Simulation summary

Crystal	Space group	Case	Theory	Remark	Result
HfSSe/ZrS$_{2}$ heterobilayer (HfSSe on top, ordered S-Hf-Se from the bottom) under interlayer sliding from AbC AbC to AbC BcA stacking	-	stacking listed bottom to top, anions in uppercase, layers strained to a common in-plane lattice constant	optB86b-vdW	not checked against measurements	in-plane lattice constant 3.662 Å; change in the vacuum-to-vacuum electric potential difference, top minus bottom -22.2 mV; half the magnitude of the change in 2D out-of-plane polarization on switching 0.098 pC/m
Al_5 on clean RuO$_{2}$(110)	-	not reacted with the substrate	RPBE	the same calculation in r2SCAN+rVV10 missed its lab check; a larger cell may hold a lower, longer shape; rests on an intact structure that is metastable against reacting with the surface; the slab's magnetism may be an artefact; the flat form isn't level	flat-lying to heaped or upright conversion energy 1.01 eV
Si$_{0.5}$Ge$_{0.5}$(100)(2×1) with two H per dimer (one on each atom)	-	etch step (*Ge)2(*GeH)SiF + HF(g) + H2O(g) → (*Ge)(*GeH)SiF2 + *GeH + H2O(g) (HF breaking the Si-Ge back bond, with H2O as the proton's relay), fourfold-coordinated Si, initially 1.61 Å from F and 2.38/2.39/2.45 Å from its Ge neighbors, 2.39 Å bond dissociates, 1.22 nm² simulation cell	rev-vdW-DF2//r²SCAN+rVV10	not checked against measurements; one random arrangement of the alloy	total adsorption energy of the two co-adsorbed reactants (negative for exothermic adsorption) -0.85 eV; overall reaction energy (isolated reactants to isolated products) -0.70 eV; E(adsorbed products) − E(separated reactants) -1.02 eV; energy required to desorb the volatile reaction product 0.31 eV
wurtzite-type GaN with lithium substituted on 8.33% and phosphorus on 8.33% of the cation sites	-	fully relaxed, one Ga$_{40}$Li$_{4}$P$_{4}$N$_{48}$ SQS, lowest unconstrained polarization switching pathway found for 48 f.u.	HSE06 on r²SCAN+rVV10 geometries	not checked against measurements	polarization switching barrier 69.5 meV per formula unit
Al$_{2}$O$_{3}$ on (0001)-oriented Al$_{0.25}$Ga$_{0.75}$N	-	added O atom (bonded to 1 Al at 1.81 Å and 2 Ga at 1.93 to 1.94 Å; 1.2 Å into the Al0.25Ga0.75N from the interface at the N face (000-1) of Al0.25Ga0.75N) at an N dangling bond (backed by two Ga and one Al) with O in place of the N (charge 0; 1.2 Å into the Al0.25Ga0.75N from the interface at the N face (000-1) of Al0.25Ga0.75N) in a stack	HSE06 ΔSCF	atoms' shifts narrowly missed their lab check; one small model of the interface; the glass has partly ordered; includes this model's interface dipole	O 1s core-electron binding energy shift (ΔCEBE), zeroed at the interior average of the amorphous Al$_{2}$O$_{3}$ film without the defect 0.11 eV
a Si dangling bond (backed by two O and one Si) near the interface of SiO2 on Si(110)	-	1.4 Å into the amorphous SiO2 from interface 1, total charge 0, reaction: Si-H + NH3 → Si-NH2 + H2	r²SCAN + harmonic transition-state theory	one path at one site in one model; an end point may not be fully relaxed; more than one step, with one saddle converged; only H's modes are counted; no tunnelling; not checked against measurements	factor by which the reverse reaction is faster with hydrogen than with deuterium at 125 °C 1.7; factor by which the reverse reaction is faster with hydrogen than with deuterium at 400 °C 1.9
gallium zinc oxide (amorphous, 1 Ga per 1 Zn)	-	O atom (bonded to 2 Ga and 1 Zn; 2.89 Å from the defect) at an O vacancy (charge 0; the missing O was bonded to 1 Ga and 3 Zn; nearest metals Zn at 1.6 Å, Ga at 1.6 Å, Zn at 1.8 Å, Ga at 3.0 Å and Zn at 3.0 Å)	HSE06 on r²SCAN geometries	such values missed their lab check; a learned potential made the glass	¹⁷O quadrupolar coupling constant C_Q 5.26 MHz
Cu2O	Pn-3m	N on O's site next to Zn on Cu's site, charge 0	r²SCAN	such values missed their lab check	initial-state O 1s core-level binding energy shift relative to the pristine crystal for an atom 2.8 Å from the defect center 0.30 eV; initial-state O 1s core-level binding-energy shift relative to the perfect crystal, averaged over 2 atoms 4.1 Å from the defect center -0.13 eV
rhombohedral IGZO (ZnInGaO$_{4}$)	R3m, No. 160	Mn dopant on an In site ($\mathrm{Mn_{In}}$), ordered structure, charge state +1, 3 unpaired electrons, free-carrier scattering neglected, defect concentration 1 × 10²⁰ cm⁻³	HSE06 (partly with r²SCAN force constants) + T-matrix and Boltzmann transport	the same calculation in r2SCAN missed its lab check on dopants that give free carriers; leaves out scattering by the defect's spin or reorientation; the change in the bonds probably reaches beyond the atoms calculated; the real, disordered material conducts heat much less well	mean phonon-defect scattering rate at 0.5 THz (mass perturbation only) 0.0040 ns⁻¹; mean phonon-defect scattering rate at 1 THz (mass perturbation only) 0.062 ns⁻¹; mean phonon-defect scattering rate at 1.5 THz (mass perturbation only) 0.32 ns⁻¹; mean phonon-defect scattering rate at 2 THz (mass perturbation only) 0.77 ns⁻¹; mean phonon-defect scattering rate at 3 THz (mass perturbation only) 11 ns⁻¹; mean phonon-defect scattering rate at 4 THz (mass perturbation only) 13 ns⁻¹
trigonal tantalum heminitride (Ta$_{2}$N)	P$\bar{3}$1m, No. 162	$\mathrm{Br_{i}}$ migration, highest-energy transition state of 3D migration, Br with 5 Ta and 3 N neighbors, host Ta off-site	r²SCAN	rough, from a coarse k-mesh	relaxation volume 26.9 Å3
Si(111) capped by a monolayer of Cl, one on each topmost Si	-	etch step (*Si)2SiCl2 + Cl(g) → (*Si)SiCl3 + *Si• (Cl• breaking the Si-Si back bond; once the site has reacted with 1 Cl2), in-plane supercell area: 1.15 nm2	HSE06-D3(BJ)//r²SCAN+rVV10	not checked against measurements; an adsorbed atom starts beneath the surface; includes the strain of a crowded layer; without the halogen atom's spin-orbit coupling	energy of adsorption before the reaction step (negative if bound) -0.31 eV
perovskite BaZrO$_{3}$ with 2 La substituting for Ba and 1 Ba vacancy per 8 formula units	-	most stable configuration found, stress-free, Pm symmetry, pseudocubic setting (a ≤ b ≤ c)	LDA	the same calculation in r2SCAN+rVV10 missed its lab check; the cell is polar, so this may be a frozen ferroelectric's response	frequency of the soft mode polarized along a 50 1/cm; soft-mode wavenumber along b 125 1/cm; ω$_{soft}$ (E ∥ c) 240 1/cm; soft-mode share of the a-axis lattice permittivity 0.31; Δε$_{soft}$/ε$_{ion}$ along b 0.10; proportion of the ionic dielectric response along c arising from the soft phonon 0.19
monoclinic AuAl	P2$_{1}$/m, No. 11	interstitial Al ($\mathrm{Al_{i}}$), cell_angle_beta 92	r²SCAN	this method missed its lab check on diffusion in compounds; a lower path may exist; the path runs obliquely to this direction	E$_{m}$ across (001) 0.76 eV; E$_{a}$ for diffusion across (001) (formation + migration), stoichiometric crystal at 300 °C 2.72 eV
reaction HfHCpCl* → HfH(Cp)* + Cl* on Hf/N-terminated HfN(100)	-	-	rev-vdW-DF2	-	Hf–Cl distance in the transition state, breaking bond 3.37 Å; abs(ν$_{imag}$) at the TS, rigid slab 73 1/cm; q$_{ads}$(TS), net Bader charge -0.73 e; zero-point energy correction to the forward activation energy -0.03 eV
HBr on the fully C–H terminated 4H-SiC(000$\bar{1}$) surface	-	undissociated, 1.02 molecules/nm²	r²SCAN+rVV10	-	net charge of the adsorbed species by Bader partitioning -0.01 e; adsorbate-induced shift of the vacuum level 0.35 eV
amorphous In-Ga oxide (In:Ga = 3:1)	-	O atom (bonded to 2 In and 1 Ga; 3.62 Å from the defect) at interstitial H (charge -1; as H on metal; nearest metals In at 1.9 Å, In at 1.9 Å, In at 2.4 Å, In at 3.1 Å and In at 3.2 Å)	r²SCAN	not checked against measurements; a learned potential made the glass; usually not the lowest form at this charge; without the cell's charged background, about 0.2 eV higher per unit of positive charge; with the core hole its sign may differ	initial-state contribution to the O 1s binding energy shift from the average over O atoms in the defect-free film -0.45 eV; change in the atom's initial-state O 1s binding energy on introducing the defect -0.01 eV
gallium zinc oxide (amorphous, 1 Ga per 5 Zn)	-	Zn atom (bonded to 4 O; 2.43 Å from the defect) at interstitial H (charge -1; as a hydroxyl; nearest metals Zn at 2.2 Å, Zn at 2.4 Å, Zn at 2.4 Å, Zn at 2.4 Å and Zn at 2.8 Å)	HSE06 on r²SCAN geometries	such values missed their lab check; a learned potential made the glass; it may ionize in a larger cell; metals trap two of the electrons, and in HSE06 such forms are almost never as stable as charge +1; includes a lasting rearrangement of the glass	zinc-67 quadrupolar coupling C_Q -18.2 MHz
clean Pt(111)	-	O atom (bonded to H and C, and to Pt of the surface) of intact adsorbed EtOH, surface coverage 0.94 nm⁻²	r²SCAN ΔSCF on r²SCAN+rVV10 geometries	-	O 1s binding energy (referenced to the Fermi level, calibrated to one measured line) 532.23 eV
cubic gallium monophosphide (GaP)	F$\bar{4}$3m, No. 216	P-site C impurity at the Lomer edge dislocation with Ga core, Burgers vector 1/2⟨110⟩, line along ⟨110⟩, glide plane (001), core structure: 5/7 ring, one defect per 15.4 Å of line	HSE06 on r²SCAN geometries	the same calculation in r2SCAN missed its lab check in Si; includes the potential of a charged line, which depends on the cell; the crystal between the cell's cores is strongly sheared	segregation energy to the dislocation with E$_{F}$ at VBM + 0.5 eV, sign chosen so that positive means attraction 0.95 eV; segregation energy to the dislocation with E$_{F}$ at VBM + 1.59 eV, sign chosen so that positive means attraction 0.21 eV
a Si vacancy with added H near the interface of pseudomorphic Si0.5Ge0.5 on Si(001)	-	3.4 Å into the Si from interface 1	HISS	one site in one model; the defect moves or rebonds away from this site; not checked against measurements	reaction energy ΔE of passivation by atom exchange with H$_{2}$ molecules, for a Fermi level in the middle of the Si$_{0.5}$Ge$_{0.5}$ band gap (ΔE < 0 if exothermic) -0.98 eV
β-trisilicon tetranitride	-	Mg–Ti defect pair ($\mathrm{Mg_{Si}}$–$\mathrm{Ti_{Si}}$), N↑ − N↓ equivalent to 1 μB at q = +1 and 0 μB at q = 0	r²SCAN	the spin is unsure; one charge would lose its carrier to a band; depends on the cell's size; such values missed their lab check	lattice relaxation energy in charge state +1, starting from the relaxed structure of charge state 0 0.25 eV; Huang–Rhys factor for lattice relaxation after the charge-state change 0 → +1, evaluated in charge state +1 2.5; 1D effective phonon energy ħΩ, charge +1, +1/0 CCD 49 meV; lattice relaxation energy in charge state 0, starting from the relaxed structure of charge state +1 0.28 eV; Huang–Rhys factor for lattice relaxation after the charge-state change +1 → 0, evaluated in charge state 0 2.7; 1D effective phonon energy ħΩ, charge 0, +1/0 CCD 64 meV
cubic IrAl	Pm$\bar{3}$m, No. 221	one Ar atom captured by the Ir monovacancy	PBEsol on rescaled r²SCAN geometries	not checked against measurements; the real crystal is probably full of vacancies, unlike this ideal one; the small cell strains the interstitial, raising its energy	log10 of the vacancy concentration per host atom required to trap 50% of the Ar at 100 °C -92.1; log10 of the vacancy concentration per host atom required to trap 50% of the Ar at 400 °C -51.0; log10 of the vacancy concentration per host atom required to trap 50% of the Ar at 800 °C -31.9
Au	Fm-3m	P on Au's site at the intrinsic stacking fault on (111)	RPBE on rescaled r²SCAN geometries (VASP)	not checked against measurements; a lower structure may be missing	E$_{seg}$ at the site nearest the fault plane, negative for binding -0.055 eV
reaction Zr(C2H5)CpCl2* + H* → ZrCpCl2* + C2H6* on Al-terminated D023-ZrAl3(110)	-	-	optB88-vdW//rev-vdW-DF2	the same calculation in rev-vdW-DF2 missed its lab check; a bond is so stretched that an adsorbate may be little more than its pieces; the barrier may be far too high, as the path may not begin at the reactant's lowest pose; the path may not begin at the reactant's pose	E$_{a}$ relative to separately adsorbed reactants 0.71 eV